the aqueous conversion of [Ca(C2H3O2)(H2O)6]⁺ (dodecahedral, singlet, ligand bound by 2 carboxyl O) to [Ca(C2H3O2)(H2O)5]⁺ (pentagonal bipyramidal, singlet, ligand bound by 2 carboxyl O), balanced by liquid water; ligand, in any protonation state: acetate by PBE0-D3(BJ)/SMD//B3LYP-D4 with no outer waters (remark: not checked against measurements) -> standard Gibbs free energy change at 25 °C -7.5 kJ/mol
aqueous GeH(GeH3)F–H + H2O reaction (Ge–H cleavage, germanium cluster model), 3 further explicit waters, in pure water, associative path by r2SCAN-D4/SMD//B3LYP-D4 (remark: this method missed its lab check) -> reactant-complex free energy at 25 °C, referenced to the free reactants 19.9 kJ/mol, Gibbs energy of the addition intermediate at 25 °C measured from the isolated reactants 14.9 kJ/mol, G_TS2 − ΣG(isolated reactants) at 25 °C (cleavage of the Ge–H bond accompanied by 4 H transfers) 114.7 kJ/mol, G_rel of the product complex (25 °C, reference: infinitely separated reactants) -6.0 kJ/mol
amorphous InGaZnO4 with a low mass density of 5.24 g cm⁻³, O atom (neighbours Zn at 1.97 Å (which has 4 O), In at 2.04 Å (5 O), In at 2.05 Å (3 O); 5.2 Å from the defect) at an O vacancy holding one H (charge 0; as H on metal; the missing O was bonded to 2 Ga and 2 Zn; nearest metals Ga at 1.7 Å, Zn at 2.5 Å, Ga at 2.9 Å, In at 3.3 Å and Zn at 3.5 Å) by r2SCAN (remark: not checked against measurements; a learned potential made the glass; this form is never the stable one in HSE06) -> ¹⁷O Fermi contact term -68.0 MHz, smallest-magnitude principal component of the oxygen-17 hyperfine interaction -54.1 MHz, principal ¹⁷O hyperfine coupling constant of intermediate magnitude -54.4 MHz, principal value of A(¹⁷O) with the largest magnitude -95.5 MHz
otherwise H-passivated 4H-SiC(0001) surface with bilayer-high steps, reaction Al(CH3)3(g) → Al(CH3)2* + CH3* (dissociative adsorption) at two neighbouring atoms of a step's edge (bare C and bare C), 2.62 nm² cell by r2SCAN+rVV10 (remark: not checked against measurements) -> adsorption energy before reaction (negative if bound) -0.49 eV, ΔE_rxn from the separated reactants to the product -3.18 eV
amorphous In-Ga-Zn oxide (In:Ga:Zn = 5:1:6), O atom (bonded to 1 In and 3 Zn; 3.59 Å from the defect) at an O vacancy holding one H (charge +1; as H on metal; the missing O was bonded to 1 In, 1 Ga and 1 Zn; nearest metals Ga at 1.8 Å, In at 2.0 Å, Zn at 2.8 Å, In at 3.4 Å and Zn at 3.7 Å) by r2SCAN (remark: not checked against measurements; a learned potential made the glass; without the cell's charged background, about 0.2 eV higher per unit of positive charge; with the core hole its sign may differ) -> O 1s binding energy shift in the initial-state approximation, relative to the O mean in the pristine film 0.10 eV, change in the atom's initial-state O 1s binding energy on introducing the defect 0.02 eV
H interstitial in an amorphous Ga-Zn mixed oxide (Ga:Zn = 5:1 by moles of metal), 174-atom sample no. 7 by r2SCAN + transition-state theory (remark: a learned potential made the glass; not checked against measurements) -> H/D isotope effect on diffusivity (DH/DD) at 100 °C 2.1, H/D isotope effect on diffusivity (DH/DD) at 200 °C 1.8, H/D isotope effect on diffusivity (DH/DD) at 300 °C 1.7, H/D isotope effect on diffusivity (DH/DD) at 400 °C 1.6
a-Al2O3 with a surface OH coverage of 7.2 per nm², reaction O-H* + Ru(tmm)(CO)3 → O-Ru(CO)3(tmm·H)* (Ru(tmm)(CO)3 = tricarbonyl(trimethylenemethane)ruthenium) at a full inhibitor layer of acetylacetone (enol) (bound by Hacac + OH* → C5H7O2* + H2O; 3.6 per nm²), less one molecule per cell,, 1.11 nm² cell by optB88-vdW//r2SCAN+rVV10 (remark: not checked against measurements; one patch of a glass that a learned potential made; the slab has a lower form) -> reaction energy from the separated reactants to the adsorbed products 0.07 eV
a-InGaZnO (In:Ga:Zn = 1:1:2), O atom (bonded to 2 Ga and 2 Zn; 3.44 Å from the defect) at interstitial H (charge -1; as a hydroxyl; nearest metals Zn at 2.3 Å, Zn at 2.3 Å, Ga at 2.5 Å, Ga at 2.8 Å and In at 3.0 Å) by r2SCAN (remark: such values missed their lab check; a learned potential made the glass; metals trap two of the electrons, and in HSE06 such forms are almost never as stable as charge +1) -> C_Q (e²qQ/h) of ¹⁷O 2.95 MHz, asymmetry parameter η of the electric field gradient tensor 0.67